{"formula": "amorphous Ga₂O₃", "case": "Ga atom (bonded to 4 O at 1.85 to 1.88 Å) (the lower in coupling of 2 such), pristine, quenched model 4", "xc": "r2SCAN with semicore states", "remark": "such values missed their lab check; a learned potential made the glass", "quadrupole coupling C_Q of ⁷¹Ga [MHz]": 22.2}